{"compound": "La-substituted AlN in the layered hexagonal phase, kept flat, with La at 8.33% cation-site occupancy", "system": "clamped to the wurtzite phase's (0001) plane at 0% biaxial strain, one quasi-random Al44La4N48 cell", "method": "r²SCAN+rVV10", "remark": "not checked against measurements", "relative energy (wurtzite film = 0) [meV per formula unit]": 445.9}
{"compound": "B-substituted AlN in the layered hexagonal phase, kept flat, with B at 16.7% cation-site occupancy", "system": "clamped to the wurtzite phase's (0001) plane at +2% biaxial strain, one quasi-random Al40B8N48 cell", "method": "DFT-r2SCAN", "remark": "not checked against measurements", "relative energy (wurtzite film = 0) [meV per formula unit]": 283.3}
{"compound": "In-substituted AlN in the layered hexagonal phase, kept flat, with In at 8.33% cation-site occupancy", "system": "clamped to the wurtzite phase's (0001) plane at +3% biaxial strain, one quasi-random Al44In4N48 cell", "method": "r²SCAN+rVV10", "remark": "not checked against measurements", "relative energy (wurtzite film = 0) [meV per formula unit]": 258.9}
{"compound": "B-substituted AlN in the layered hexagonal phase, kept flat, with B at 4.17% cation-site occupancy", "system": "clamped to the wurtzite phase's (0001) plane at +3% biaxial strain, one quasi-random Al46B2N48 cell", "method": "HSE06 on r²SCAN+rVV10 geometries", "remark": "not checked against measurements", "relative energy (wurtzite film = 0) [meV per formula unit]": 231.9}
{"compound": "Gd-substituted GaN in the layered hexagonal phase, kept flat, with Gd at 16.7% cation-site occupancy", "system": "clamped to the wurtzite phase's (0001) plane at -3% biaxial strain, one quasi-random Ga40Gd8N48 cell", "method": "HSE06 on r²SCAN+rVV10 geometries", "remark": "not checked against measurements", "relative energy (wurtzite film = 0) [meV per formula unit]": 515.6}
{"compound": "In-substituted GaN in the layered hexagonal phase, kept flat, with In at 33.3% cation-site occupancy", "system": "clamped to the wurtzite phase's (0001) plane at -1% biaxial strain, one quasi-random Ga32In16N48 cell", "method": "DFT-PBEsol", "remark": "not checked against measurements", "relative energy (wurtzite film = 0) [meV per formula unit]": 542.0}
{"compound": "layered hexagonal (held flat) Al0.75Sc0.25N with La on 16.7% of the cation sites", "system": "clamped to the wurtzite phase's (0001) plane at +2% biaxial strain, one quasi-random Al28Sc12La8N48 cell", "method": "HSE06 on r²SCAN+rVV10 geometries", "remark": "not checked against measurements", "relative energy (wurtzite film = 0) [meV per formula unit]": 222.8}
{"compound": "La-substituted Al₀.₆₇Sc₀.₃₃N in the layered hexagonal phase, kept flat, with La at 8.33% cation-site occupancy", "system": "clamped to the wurtzite phase's (0001) plane at -1% biaxial strain, one quasi-random Al28Sc16La4N48 cell", "method": "DFT (LDA)", "remark": "not checked against measurements", "relative energy (wurtzite film = 0) [meV per formula unit]": 317.9}
{"compound": "Sc-substituted AlN in the layered hexagonal phase, kept flat, with Sc at 33.3% cation-site occupancy", "system": "clamped to the wurtzite phase's (0001) plane at -1% biaxial strain, one quasi-random Al32Sc16N48 cell", "method": "DFT (LDA)", "remark": "not checked against measurements", "relative energy (wurtzite film = 0) [meV per formula unit]": 246.0}
{"compound": "Lu-substituted GaN in the layered hexagonal phase, kept flat, with Lu at 16.7% cation-site occupancy", "system": "clamped to the wurtzite phase's (0001) plane at -2% biaxial strain, one quasi-random Ga40Lu8N48 cell", "method": "DFT-PBEsol", "remark": "not checked against measurements", "relative energy (wurtzite film = 0) [meV per formula unit]": 523.3}
{"compound": "Y-substituted AlN in the layered hexagonal phase, kept flat, with Y at 16.7% cation-site occupancy", "system": "clamped to the wurtzite phase's (0001) plane at +2% biaxial strain, one quasi-random Al40Y8N48 cell", "method": "DFT-PBEsol", "remark": "not checked against measurements", "relative energy (wurtzite film = 0) [meV per formula unit]": 235.0}
{"compound": "Y-substituted Al₀.₇₅Sc₀.₂₅N in the layered hexagonal phase, kept flat, with Y at 8.33% cation-site occupancy", "system": "clamped to the wurtzite phase's (0001) plane at 0% biaxial strain, one quasi-random Al32Sc12Y4N48 cell", "method": "DFT-r2SCAN", "remark": "not checked against measurements", "relative energy (wurtzite film = 0) [meV per formula unit]": 283.4}
{"compound": "Sc-substituted AlN in the layered hexagonal phase, kept flat, with Sc at 50% cation-site occupancy", "system": "clamped to the wurtzite phase's (0001) plane at -1% biaxial strain, one quasi-random Al24Sc24N48 cell", "method": "DFT-r2SCAN", "remark": "not checked against measurements", "relative energy (wurtzite film = 0) [meV per formula unit]": 151.6}
{"compound": "Sc-substituted AlN in the layered hexagonal phase, kept flat, with Sc at 25% cation-site occupancy", "system": "clamped to the wurtzite phase's (0001) plane at -3% biaxial strain, one quasi-random Al36Sc12N48 cell", "method": "DFT-PBEsol", "remark": "not checked against measurements", "relative energy (wurtzite film = 0) [meV per formula unit]": 482.7}
{"compound": "layered hexagonal (held flat) AlN with Lu on 16.7% of the cation sites", "system": "clamped to the wurtzite phase's (0001) plane at +3% biaxial strain, one quasi-random Al40Lu8N48 cell", "method": "DFT (LDA)", "remark": "not checked against measurements", "relative energy (wurtzite film = 0) [meV per formula unit]": 154.5}
{"compound": "Mg-substituted ZnO in the layered hexagonal phase, kept flat, with Mg at 33.3% cation-site occupancy", "system": "clamped to the wurtzite phase's (0001) plane at +2% biaxial strain, one quasi-random Zn32Mg16O48 cell", "method": "DFT (LDA)", "remark": "not checked against measurements", "relative energy (wurtzite film = 0) [meV per formula unit]": 106.7}
{"compound": "B-substituted Al₀.₇₅Sc₀.₂₅N in the layered hexagonal phase, kept flat, with B at 8.33% cation-site occupancy", "system": "clamped to the wurtzite phase's (0001) plane at +1% biaxial strain, one quasi-random Al32Sc12B4N48 cell", "method": "DFT (LDA)", "remark": "not checked against measurements", "relative energy (wurtzite film = 0) [meV per formula unit]": 133.2}
{"compound": "Ga-substituted Al₀.₆₇Sc₀.₃₃N in the layered hexagonal phase, kept flat, with Ga at 8.33% cation-site occupancy", "system": "clamped to the wurtzite phase's (0001) plane at +3% biaxial strain, one quasi-random Al28Sc16Ga4N48 cell", "method": "r²SCAN+rVV10", "remark": "not checked against measurements", "relative energy (wurtzite film = 0) [meV per formula unit]": 82.5}
{"compound": "Gd-substituted AlN in the layered hexagonal phase, kept flat, with Gd at 33.3% cation-site occupancy", "system": "clamped to the wurtzite phase's (0001) plane at +1% biaxial strain, one quasi-random Al32Gd16N48 cell", "method": "DFT-PBEsol", "remark": "not checked against measurements", "relative energy (wurtzite film = 0) [meV per formula unit]": 292.2}
{"compound": "Sc-substituted AlN in the layered hexagonal phase, kept flat, with Sc at 16.7% cation-site occupancy", "system": "clamped to the wurtzite phase's (0001) plane at +3% biaxial strain, one quasi-random Al40Sc8N48 cell", "method": "DFT-PBEsol", "remark": "not checked against measurements", "relative energy (wurtzite film = 0) [meV per formula unit]": 101.2}
{"compound": "flat-layered hexagonal phase of GaN, with out-of-plane buckling not allowed", "system": "clamped to the wurtzite phase's (0001) plane at 0% biaxial strain", "method": "RPA@r²SCAN on r²SCAN+rVV10 geometries", "remark": "not checked against measurements", "relative energy (wurtzite film = 0) [meV per formula unit]": 597.7}
{"compound": "layered hexagonal (held flat) AlN with Lu on 8.33% of the cation sites", "system": "clamped to the wurtzite phase's (0001) plane at -1% biaxial strain, one quasi-random Al44Lu4N48 cell", "method": "HSE06 on r²SCAN+rVV10 geometries", "remark": "not checked against measurements", "relative energy (wurtzite film = 0) [meV per formula unit]": 481.3}
{"compound": "Ga-substituted Al₀.₇₅Sc₀.₂₅N in the layered hexagonal phase, kept flat, with Ga at 16.7% cation-site occupancy", "system": "clamped to the wurtzite phase's (0001) plane at -2% biaxial strain, one quasi-random Al28Sc12Ga8N48 cell", "method": "DFT-PBEsol", "remark": "not checked against measurements", "relative energy (wurtzite film = 0) [meV per formula unit]": 443.4}
{"compound": "layered hexagonal (held flat) AlN with Zn on 8.33% of the cation sites and Si on 8.33% of the cation sites", "system": "clamped to the wurtzite phase's (0001) plane at 0% biaxial strain, one quasi-random Al40Zn4Si4N48 cell", "method": "r²SCAN+rVV10", "remark": "not checked against measurements", "relative energy (wurtzite film = 0) [meV per formula unit]": 456.0}